Calculated properties

crystal  space group  case  functional  remark  result
W(110) with O occupying threefold hollows at half-monolayer coverage, (2×1)  -  band of the antisymmetric W-O stretch of O bonded to Si and three W (the lower in wavenumber of 2 such; one mode per cell) at the reacting site after the step SiMe3(NMe2) → SiMe3* + NMe2*, 1.1 nm² cell  rev-vdW-DF2  the product may have lower forms  mean length of the stretching bonds 2.269 Å
θ-Al2O3  C2/m  vacancy of O next to a vacancy of O, charge -1, spin 1/2, on the O site with 3 Al at a mean 1.83 Å and the O site with 3 Al at a mean 1.79 Å, about C1 symmetry, nucleus: Al with 4 O at 1.89 to 2.07 Å, with the most spin  r2SCAN on HSE06 geometries  the isotropic part lacks core polarization  isotropic ²⁷Al hyperfine coupling a 729 MHz; axial ²⁷Al hyperfine coupling b (A∥ = a + 2b) 18.6 MHz
ruthenium at the coincidence-lattice interface between the (111) face of Rh and the (0001) face of Ti  -  one solute atom per 1.00 nm², matched at 16:13 surface cells, rotated by 13.9°, Ti strained by 1.6% and 1.6%  RPBE  the same calculation in r2SCAN missed its lab check; an idealized interface, with no sites tried inside the Ti; a lower structure may exist; the conductor would break within itself first  Rice-Wang change in the work of separation per solute atom (negative if embrittling) (solute on the Ti fracture surface) -0.52 eV
m-zirconium oxide  -  Cl–Si complex (Cl(O)–Si(Zr)), charge 0, spin 1/2, on the O site with 3 Zr at a mean 2.09 Å, about C1 symmetry, nucleus: Zr with 7 O at 2.05 to 2.32 Å, 5.65 Å from the atom with the most spin  r2SCAN on HSE06 geometries  hardly checked against measurements for such a metal; this charge is never the stable one; the orbital term is left out, and may be large; the isotropic part lacks core polarization; in a test radical the isotropic part was over 25% off the all-electron value  axial ⁹¹Zr hyperfine coupling b (A∥ = a + 2b) 0.47 MHz
trigonal yttrium oxide fluoride  -  interstitial Ag  DD-RSH-CAM  this charge state isn't settled  distance from the Ag atom to its nearest neighbour, O (charge +5) 2.08 Å; distance from the Ag atom to its nearest neighbour, O (charge +4) 2.03 Å; distance from the Ag atom to its nearest neighbour, O (charge +1) 2.22 Å; distance from the Ag atom to its nearest neighbour, O (charge -1) 2.45 Å
amorphous InGaZnO_x (In/Ga/Zn molar ratio 2/3/1)  -  O atom (bonded to 1 In, 2 Ga and 1 Zn; 2.72 Å from the defect) at interstitial H (charge -1; as H on metal; nearest metals In at 1.9 Å, In at 2.0 Å, Ga at 3.0 Å, Ga at 3.2 Å and In at 3.4 Å)  LAK on r2SCAN geometries  such values missed their lab check; a learned potential made the glass; the structure isn't a minimum in HSE06; usually not the lowest form at this charge; the sign means little, as η is near 1  quadrupole coupling C_Q of ¹⁷O -2.77 MHz
cubic ordered AlSb0.75As0.25  P-43m  Ga incorporated on the Al sublattice, an ordered alloy, with the pure elements as reservoirs  rev-vdW-DF2 with HSE06 band edges  not checked against measurements  formation energy with Fermi level in mid gap 0.18 eV; most stable charge with Fermi level in mid gap 0.00 e
α-quartz SiO2  P3221  B on Si's site next to Ge on Si's site, net spin 1 μB at charge 0 and 0 μB at charge -1  HISS  such values missed their lab check  emission width at 0 K (electron capture at charge 0) 0.60 eV
amorphous indium gallium oxide with an atomic In:Ga ratio of 2:1  -  H atom (of a hydroxyl; nearest O at 0.983 and 1.90 Å; its O has Ga at 1.94 Å (which has 5 O), In at 2.26 Å (4 O), In at 2.50 Å (6 O)) at interstitial H (charge -1; as a hydroxyl; nearest metals Ga at 2.5 Å, In at 2.7 Å, In at 2.8 Å, In at 3.0 Å and In at 3.1 Å)  r2SCAN  such values missed their lab check, which had only other elements; a learned potential made the glass; it may ionize in a larger cell; metals trap two of the electrons, and in HSE06 such forms are almost never as stable as charge +1; includes a lasting rearrangement of the glass  quadrupole coupling C_Q of ²H 0.238 MHz; field-gradient asymmetry η 0.02
β-Si3N4(0001) surface terminated with 6.0 NH2 and 6.0 NH per nm²  -  band of the N-H stretch of hydrogen-bonded NH2 bonded to Si (the higher in wavenumber of 2 such; one mode per cell) at the reacting site after the step N-HfCl(NH2)2* + NH3 → N-Hf(NH2)3* + HCl (earlier: HfCl4 binds at N-H and loses Cl as HCl, then NH3 replaces the grafted group's Cl with NH2, releasing HCl (twice)), 1.5 nm² cell  PBEsol  such values missed their lab check in r2SCAN+rVV10; the product may have lower forms  harmonic wavenumber 3152 cm-1
otherwise hydrogen-terminated Si(110) surface  -  band of the bend of SiH bonded to three Si (2 modes per cell) at the reacting site before the step Cl* + H* → HCl(g) (at two top atoms that face each other across a trough (Ge-Cl and Ge-H)), 1.3 nm² cell  PBEsol  not checked against measurements; rough, from few k-points  infrared intensity (per cell, summed over both in-plane directions) 450 km/mol
monoclinic HfO2  P21/c  S on O's site next to S on O's site, charge +1, spin 1/2, on the O site with 3 Hf at a mean 2.08 Å and the O site with 3 Hf at a mean 2.08 Å, about C1 symmetry, nucleus: S with 4 Hf at 2.40 to 3.08 Å and 1 S at 2.54 Å, part of the defect, 2.54 Å from the atom with the most spin  r2SCAN on HSE06 geometries  this charge is never the stable one; the isotropic part lacks core polarization  isotropic ³³S hyperfine coupling a 95.8 MHz; axial ³³S hyperfine coupling b (A∥ = a + 2b) 27.3 MHz